Simulation summary

compound; case; theory; result
gaseous GeH(NMe2)2⁺; singlet, cation of: bis(dimethylamido)hydridogermanium; ωB97X-D3(BJ); "Hirshfeld partial charge on germanium 0.65 e; Hirshfeld charge on the terminal H atom bonded to the central Ge 0.02 e; Hirshfeld charge on each NMe2 ligand 0.16 e"
gaseous Ge(OMe)2⁻; doublet, anion of: dimethoxogermanium; ωB97X-D3(BJ); "Hirshfeld partial charge on germanium -0.17 e; charge on each OCH3 ligand (Hirshfeld) -0.41 e; Hirshfeld ρs(Ge) 0.83; ρ_spin(Hirshfeld) per OMe ligand 0.09"
gaseous GeCl2(PH3); name: dichloro(phosphine)germanium; ωB97X-D3(BJ); "Hirshfeld partial charge on germanium 0.21 e; Hirshfeld charge q(Cl) per atom -0.24 e; phosphine ligand charge (Hirshfeld) 0.28 e"
gaseous Ge(SH)3; name: tris(sulfanyl)germanium; ωB97X-D3(BJ); "Hirshfeld partial charge on germanium 0.22 e; Hirshfeld fragment charge per hydrosulfido ligand -0.07 e; Hirshfeld ρs(Ge) 0.54; Hirshfeld spin population on each sulfanyl ligand 0.15"
gaseous GeH2(OMe2)⁺; doublet, cation of: (dimethyl ether)dihydridogermanium; ωB97X-D3(BJ); "Hirshfeld partial charge on germanium 0.51 e; Hirshfeld atomic charge of each terminal H bound to the Ge centre 0.00 e; Hirshfeld charge on the dimethyl ether ligand 0.49 e; Hirshfeld ρs(Ge) 0.76; Hirshfeld spin population on each terminal H atom bonded to the central Ge 0.08; Hirshfeld spin population on the dimethyl ether ligand 0.07"
gaseous GeH2(NMe3)⁻; doublet, in loosely held pieces, anion of: dihydrido(trimethylamine)germanium; ωB97X-D3(BJ); "Hirshfeld partial charge on germanium -0.56 e; Hirshfeld ρs(Ge) 0.91"
gaseous GeH2(OMe)2⁺; doublet, cation of: dimethoxygermane; ωB97X-D3(BJ); "Hirshfeld partial charge on germanium 0.62 e; Hirshfeld atomic charge of each terminal H bound to the Ge centre 0.02 e; least positive Hirshfeld partial charge on a methoxide ligand -0.05 e; maximum methoxo ligand charge (Hirshfeld) 0.40 e; Hirshfeld ρs(Ge) 0.02; Hirshfeld spin population on each terminal H atom bonded to the central Ge 0.02"
gaseous GeMe3(OCH2CF3); name: trimethyl(2,2,2-trifluoroethoxy)germane; ωB97X-D3(BJ); "Hirshfeld partial charge on germanium 0.47 e; charge per CH3 ligand (Hirshfeld) -0.08 e; Hirshfeld charge on the 2,2,2-trifluoroethoxo ligand -0.23 e"
gaseous GeCl3(NSi2H6); name: trichloro(disilylamino)germane; ωB97X-D3(BJ); "Hirshfeld partial charge on germanium 0.48 e; lowest Hirshfeld (stockholder) charge at any one chlorine centre -0.12 e; most positive Hirshfeld charge on a single Cl atom -0.10 e; Hirshfeld charge on the disilylamido ligand -0.15 e"
gaseous GeCl(OMe)⁺; doublet, cation of: chloro(methoxo)germanium; ωB97X-D3(BJ); "Hirshfeld partial charge on germanium 0.79 e; Hirshfeld partial charge on chlorine 0.09 e; sum of Hirshfeld atomic charges over the OCH3 ligand 0.12 e; Hirshfeld ρs(Ge) 0.52; Hirshfeld ρs(Cl) 0.20; Hirshfeld spin population on the methoxy ligand 0.28"
gaseous GeH2Ph⁻; singlet, anion of: dihydrido(phenyl)germanium; ωB97X-D3(BJ); "Hirshfeld partial charge on germanium -0.26 e; Hirshfeld atomic charge of each terminal H bound to the Ge centre -0.15 e; Hirshfeld charge on the phenyl ligand -0.43 e"
gaseous GeFI⁺; doublet, cation of: fluoroiodogermylene; ωB97X-D3(BJ); "Hirshfeld partial charge on germanium 0.73 e; Hirshfeld partial charge on fluorine -0.18 e; Hirshfeld partial charge on iodine 0.45 e; Hirshfeld ρs(Ge) 0.01; Hirshfeld ρs(F) 0.01; Hirshfeld ρs(I) 0.98"
gaseous GeF3Cl⁺; doublet, cation of: chlorotrifluorogermane; ωB97X-D3(BJ); "Hirshfeld partial charge on germanium 0.86 e; Hirshfeld charge q(F) per atom -0.12 e; Hirshfeld partial charge on chlorine 0.49 e; Hirshfeld ρs(Ge) 0.02; Hirshfeld Nα − Nβ for each F atom 0.00; Hirshfeld ρs(Cl) 0.97"
gaseous Ge(O)H; name: hydridooxogermanium; ωB97X-D3(BJ); "Hirshfeld partial charge on germanium 0.41 e; Hirshfeld partial charge on oxygen -0.38 e; Hirshfeld partial charge on hydrogen -0.02 e; Hirshfeld ρs(Ge) 0.44; Hirshfeld ρs(O) 0.37; Hirshfeld ρs(H) 0.19"
gaseous Ge(OH)4; name: tetrahydroxygermane; ωB97X-D3(BJ); "Hirshfeld partial charge on germanium 0.64 e; Hirshfeld charge on each OH ligand -0.16 e"
gaseous GeH2F2⁺; doublet, cation of: difluorogermane; ωB97X-D3(BJ); "Hirshfeld partial charge on germanium 0.87 e; lowest Hirshfeld (stockholder) charge at any one hydrogen centre 0.10 e; most positive Hirshfeld charge on a single H atom 0.25 e; Hirshfeld charge q(F) per atom -0.11 e; Hirshfeld ρs(Ge) 0.21; minimum Hirshfeld atomic spin population ρs(H) 0.05"
gaseous GeMe3(OCH2CF3)⁺; doublet, cation of: trimethyl(2,2,2-trifluoroethoxy)germane; ωB97X-D3(BJ); "Hirshfeld partial charge on germanium 0.58 e; least positive Hirshfeld charge on one methyl ligand 0.07 e; most positive methyl ligand charge (Hirshfeld) 0.28 e; Hirshfeld charge on the 2,2,2-trifluoroethoxo ligand -0.02 e; Hirshfeld ρs(Ge) 0.14; lowest methyl ligand spin population (Hirshfeld) 0.04"
gaseous GeCl(NH2)3; name: triaminochlorogermane; ωB97X-D3(BJ); "Hirshfeld partial charge on germanium 0.52 e; Hirshfeld partial charge on chlorine -0.22 e; sum of Hirshfeld atomic charges within each amido ligand -0.10 e"
gaseous GeF2(NH2)2⁻; doublet, anion of: diaminodifluorogermane; ωB97X-D3(BJ); "Hirshfeld partial charge on germanium 0.25 e; Hirshfeld charge q(F) per atom -0.38 e; minimum Hirshfeld fragment charge q(NH₂) of one amido ligand -0.25 e; highest sum of Hirshfeld atomic charges within one amido ligand -0.24 e; Hirshfeld ρs(Ge) 0.65; Hirshfeld Nα − Nβ for each F atom 0.10"
gaseous GeHF2⁻; singlet, anion of: difluorogermyl radical; ωB97X-D3(BJ); "Hirshfeld partial charge on germanium -0.07 e; Hirshfeld partial charge on hydrogen -0.18 e; Hirshfeld charge q(F) per atom -0.37 e"
gaseous GeMeCl⁻; doublet, anion of: chloro(methyl)germanium; ωB97X-D3(BJ); "Hirshfeld partial charge on germanium -0.29 e; q_Hirshfeld(CH₃) -0.29 e; Hirshfeld partial charge on chlorine -0.42 e; Hirshfeld ρs(Ge) 0.85; Hirshfeld spin population of the methyl group 0.09; Hirshfeld ρs(Cl) 0.06"
gaseous Ge(SH)⁺; singlet, cation of: (sulfanyl)germanium; ωB97X-D3(BJ); "Hirshfeld partial charge on germanium 0.80 e; net Hirshfeld charge on the hydrosulfide ligand 0.20 e"
gaseous GeF3(OH); name: trifluoro(hydroxy)germane; ωB97X-D3(BJ); "Hirshfeld partial charge on germanium 0.73 e; Hirshfeld charge q(F) per atom -0.21 e; Hirshfeld charge of the hydroxo ligand -0.10 e"
gaseous Ge(O)H⁺; singlet, rearranged, cation of: hydridooxogermanium; ωB97X-D3(BJ); "Hirshfeld partial charge on germanium 0.97 e; Hirshfeld partial charge on oxygen -0.24 e; Hirshfeld partial charge on hydrogen 0.27 e"